First-principles data

Q: What does r²SCAN + T-matrix and Boltzmann transport give for zinc-site hafnium (Hf_Zn) in rhombohedral indium gallium zinc oxide (space group R3m, no. 160) (ordered host, 1×10²⁰ defects per cm³ in charge state +2, excluding free-carrier scattering) (remark: this method missed its lab check on dopants that give free carriers; the defect's scattering is probably a little low; the real, disordered material conducts heat much less well)?
A: The mode-averaged phonon-defect scattering rate at ν = 0.5 THz is 0.027 ns⁻¹, the mode-averaged phonon-defect scattering rate at ν = 1 THz is 0.50 ns⁻¹, the mode-averaged phonon-defect scattering rate at ν = 1.5 THz is 3.4 ns⁻¹, the mode-averaged phonon-defect scattering rate at ν = 2 THz is 20 ns⁻¹, the mode-averaged phonon-defect scattering rate at ν = 3 THz is 66 ns⁻¹ and the mode-averaged phonon-defect scattering rate at ν = 4 THz is 54 ns⁻¹.

Task: estimate the PBEsol (partly with r²SCAN force constants) + T-matrix and Boltzmann transport result for Na on Si's site in 3C-SiC (space group F-43m) (neutral, 3 unpaired electrons, 1e20 defects/cm³) (remark: the same calculation in r2SCAN missed its lab check; leaves out scattering by the defect's spin or reorientation; the change in the bonds probably reaches beyond the atoms calculated; from a small supercell, whose images affect the defect strongly).
Answer: mode-averaged phonon-defect scattering rate at ν = 2 THz 0.62 ns⁻¹, mode-averaged phonon-defect scattering rate at ν = 3 THz 4.1 ns⁻¹, mode-averaged phonon-defect scattering rate at ν = 4 THz 26 ns⁻¹, mode-averaged phonon-defect scattering rate at ν = 6 THz 160 ns⁻¹, mode-averaged phonon-defect scattering rate at ν = 8 THz 130 ns⁻¹ and mode-averaged phonon-defect scattering rate at ν = 12 THz 120 ns⁻¹

Task: estimate the PBEsol (partly with r²SCAN force constants) + T-matrix and Boltzmann transport result for interstitial arsenic (Asᵢ) in magnesia ([defect] = 1×10²⁰ cm⁻³, q = +3, ignoring scattering from mobile carriers) (remark: the same calculation in r2SCAN missed its lab check on dopants that give free carriers; the defect's scattering is probably a little low).
Answer: mode-averaged phonon-defect scattering rate at ν = 2 THz 45 ns⁻¹, mode-averaged phonon-defect scattering rate at ν = 3 THz 280 ns⁻¹, mode-averaged phonon-defect scattering rate at ν = 4 THz 520 ns⁻¹, mode-averaged phonon-defect scattering rate at ν = 6 THz 350 ns⁻¹, mode-averaged phonon-defect scattering rate at ν = 8 THz 290 ns⁻¹ and mode-averaged phonon-defect scattering rate at ν = 12 THz 380 ns⁻¹

Q: What does r²SCAN + T-matrix and Boltzmann transport give for a substitutional sodium impurity (Na_C) in cubic carbon (space group Fd3̄m, no. 227) (neutral charge state, spin moment 3 μB, defect density 1×10²⁰ cm⁻³) (remark: this method missed its lab check; leaves out scattering by the defect's spin or reorientation; rough, as a distortion around the defect is nearly unstable)?
A: The mode-averaged phonon-defect scattering rate at ν = 4 THz is 350 ns⁻¹, the mode-averaged phonon-defect scattering rate at ν = 6 THz is 9.7 ns⁻¹, the mode-averaged phonon-defect scattering rate at ν = 8 THz is 15 ns⁻¹, the mode-averaged phonon-defect scattering rate at ν = 12 THz is 53 ns⁻¹, the mode-averaged phonon-defect scattering rate at ν = 16 THz is 130 ns⁻¹ and the mode-averaged phonon-defect scattering rate at ν = 24 THz is 120 ns⁻¹.

Q: What does HSE06 (partly with r²SCAN force constants) + T-matrix and Boltzmann transport give for a vacancy on As's site in cubic BAs (space group F-43m) (charge +1, no free-carrier scattering, 1e20 defects/cm³) (remark: the same calculation in r2SCAN missed its lab check on dopants that give free carriers; from a small supercell, whose images affect the defect strongly; a lower structure may have been missed; this charge state may not be the stable one)?
A: The mode-averaged phonon-defect scattering rate at ν = 1.5 THz is 1.6 ns⁻¹, the mode-averaged phonon-defect scattering rate at ν = 2 THz is 5.3 ns⁻¹, the mode-averaged phonon-defect scattering rate at ν = 3 THz is 34 ns⁻¹, the mode-averaged phonon-defect scattering rate at ν = 4 THz is 110 ns⁻¹, the mode-averaged phonon-defect scattering rate at ν = 6 THz is 100 ns⁻¹ and the mode-averaged phonon-defect scattering rate at ν = 8 THz is 98 ns⁻¹.

Task: estimate the r²SCAN + T-matrix and Boltzmann transport result for interstitial silicon (Siᵢ) in c-boron nitride (neutral point defects, number density 1·10²⁰ cm⁻³) (remark: this method missed its lab check).
Answer: mode-averaged phonon-defect scattering rate at ν = 3 THz 7.1 ns⁻¹, mode-averaged phonon-defect scattering rate at ν = 4 THz 42 ns⁻¹, mode-averaged phonon-defect scattering rate at ν = 6 THz 420 ns⁻¹, mode-averaged phonon-defect scattering rate at ν = 8 THz 130 ns⁻¹, mode-averaged phonon-defect scattering rate at ν = 12 THz 280 ns⁻¹ and mode-averaged phonon-defect scattering rate at ν = 16 THz 230 ns⁻¹

Q: What does r²SCAN + T-matrix and Boltzmann transport give for a vacancy on the O sublattice of rutile stannic oxide (space group P4₂/mnm, no. 136) (neutral point defects, number density 1·10²⁰ cm⁻³) (remark: this method missed its lab check; a lower structure may have been missed; this charge state may not be the stable one)?
A: The mode-averaged phonon-defect scattering rate at ν = 1.5 THz is 13 ns⁻¹, the mode-averaged phonon-defect scattering rate at ν = 2 THz is 180 ns⁻¹, the mode-averaged phonon-defect scattering rate at ν = 3 THz is 67 ns⁻¹, the mode-averaged phonon-defect scattering rate at ν = 4 THz is 66 ns⁻¹, the mode-averaged phonon-defect scattering rate at ν = 6 THz is 47 ns⁻¹ and the mode-averaged phonon-defect scattering rate at ν = 8 THz is 66 ns⁻¹.

Task: estimate the PBEsol (partly with r²SCAN force constants) + T-matrix and Boltzmann transport result for interstitial B in beta-Si3N4 (space group P63/m) (charge +1, no free-carrier scattering, 1e20 defects/cm³) (remark: the same calculation in r2SCAN missed its lab check on dopants that give free carriers; the defect's scattering is probably a little low; this method makes the pure crystal's conductivity far too high).
Answer: mode-averaged phonon-defect scattering rate at ν = 2 THz 1.2 ns⁻¹, mode-averaged phonon-defect scattering rate at ν = 3 THz 15 ns⁻¹, mode-averaged phonon-defect scattering rate at ν = 4 THz 71 ns⁻¹, mode-averaged phonon-defect scattering rate at ν = 6 THz 75 ns⁻¹, mode-averaged phonon-defect scattering rate at ν = 8 THz 120 ns⁻¹ and mode-averaged phonon-defect scattering rate at ν = 12 THz 120 ns⁻¹

Task: estimate the r²SCAN + T-matrix and Boltzmann transport result for interstitial carbon (Cᵢ) in germanium (q = +1, S = 1/2, n_def = 1 × 10²⁰ cm⁻³, no scattering by free electrons or holes) (remark: this method missed its lab check on dopants that give free carriers; leaves out scattering by the defect's spin or reorientation; rough, as its electronic state depends on the k-points).
Answer: mode-averaged phonon-defect scattering rate at ν = 0.5 THz 0.10 ns⁻¹, mode-averaged phonon-defect scattering rate at ν = 1 THz 2.4 ns⁻¹, mode-averaged phonon-defect scattering rate at ν = 1.5 THz 41 ns⁻¹, mode-averaged phonon-defect scattering rate at ν = 2 THz 79 ns⁻¹, mode-averaged phonon-defect scattering rate at ν = 3 THz 45 ns⁻¹ and mode-averaged phonon-defect scattering rate at ν = 4 THz 32 ns⁻¹

Task: estimate the r²SCAN + T-matrix and Boltzmann transport result for a substitutional germanium impurity (Ge_Si) in silicon (neutral point defects, number density 1·10²⁰ cm⁻³) (remark: this method missed its lab check).
Answer: mode-averaged phonon-defect scattering rate at ν = 1 THz 0.074 ns⁻¹, mode-averaged phonon-defect scattering rate at ν = 1.5 THz 0.46 ns⁻¹, mode-averaged phonon-defect scattering rate at ν = 2 THz 2.0 ns⁻¹, mode-averaged phonon-defect scattering rate at ν = 3 THz 51 ns⁻¹, mode-averaged phonon-defect scattering rate at ν = 4 THz 90 ns⁻¹ and mode-averaged phonon-defect scattering rate at ν = 6 THz 44 ns⁻¹

Q: What does PBEsol (partly with r²SCAN force constants) + T-matrix and Boltzmann transport give for gallium-site bismuth (Bi_Ga) in gallium(III) arsenide (neutral point defects, number density 1·10²⁰ cm⁻³) (remark: the same calculation in r2SCAN missed its lab check; from a small supercell, whose images affect the defect strongly)?
A: The mode-averaged phonon-defect scattering rate at ν = 0.5 THz is 0.32 ns⁻¹, the mode-averaged phonon-defect scattering rate at ν = 1 THz is 52 ns⁻¹, the mode-averaged phonon-defect scattering rate at ν = 1.5 THz is 56 ns⁻¹, the mode-averaged phonon-defect scattering rate at ν = 2 THz is 63 ns⁻¹, the mode-averaged phonon-defect scattering rate at ν = 3 THz is 49 ns⁻¹ and the mode-averaged phonon-defect scattering rate at ν = 4 THz is 19 ns⁻¹.

Q: What does r²SCAN + T-matrix and Boltzmann transport give for interstitial lithium (Liᵢ) in aluminum nitride ([defect] = 1×10²⁰ cm⁻³, q = +1, ignoring scattering from mobile carriers) (remark: this method missed its lab check on dopants that give free carriers; the defect's scattering is probably a little low)?
A: The mode-averaged phonon-defect scattering rate at ν = 2 THz is 0.10 ns⁻¹, the mode-averaged phonon-defect scattering rate at ν = 3 THz is 0.54 ns⁻¹, the mode-averaged phonon-defect scattering rate at ν = 4 THz is 1.8 ns⁻¹, the mode-averaged phonon-defect scattering rate at ν = 6 THz is 13 ns⁻¹, the mode-averaged phonon-defect scattering rate at ν = 8 THz is 74 ns⁻¹ and the mode-averaged phonon-defect scattering rate at ν = 12 THz is 87 ns⁻¹.